Calculated properties

According to r²SCAN+rVV10, Ba5OS4 (I4) has a shear modulus G of 25.9 GPa, a Young's modulus of 65.3 GPa, a transverse contraction ratio of 0.26, a density of 4.53 g/cc, a hydrostatic bulk modulus of 45.4 GPa and an A_U of 0.65.

According to r²SCAN, Au3RuLa4 (Pm) has a C46 of 5.8 GPa.

According to r²SCAN+rVV10, Ba2InBi2 (Cmc21) has an E_form of -0.87 eV/atom.

According to r²SCAN, Hf5Rh2In4 (Pbam) has a per-atom electron population of the occupied In(5p) states of 2.3 and an occupied In 5p band centre relative to E_F of -3.20 eV.

According to r²SCAN+U+rVV10, WP5O15 (P21/m) has a W-projected spin moment magnitude from a calculation with spin-orbit coupling of 0.42 Bohr magnetons.

At the r²SCAN level, Sc2Mn3Ru (P63/mmc) shows a computed band gap of 0.00 eV.

According to r²SCAN, CoAl6Si2 (P-62m) has a mean interband ε″ (800–2500 nm) of 35.

At the r²SCAN level, La2NiPdCu (P21/m) shows a first-neighbor distance r(Ni–Ni) of 2.52 Å, a shortest Ni–Cu distance of 2.58 Å, a shortest Pd–Cu distance of 2.74 Å and a shortest La–Ni distance of 2.85 Å.